Computed values

r²SCAN with the RPA's correction predicts that a neutral Pd-site vacancy in TbPd3Au2 (space group Cmmm, No. 65) has a RPA-corrected E_f(V_Pd) of 1.53 eV. r²SCAN with the RPA's correction predicts that a neutral Pd-site vacancy in Li3Pd (space group Fm-3m, No. 225) has a RPA-corrected E_f(V_Pd) of 1.36 eV. r²SCAN with the RPA's correction predicts that a neutral Pd-site vacancy in CsCl-type LiPd has a RPA-corrected E_f(V_Pd) of 1.09 eV. r²SCAN with the RPA's correction gives a neutral Pd-site vacancy in D022 Pd3Tl a RPA-corrected E_f(V_Pd) of 1.07 eV.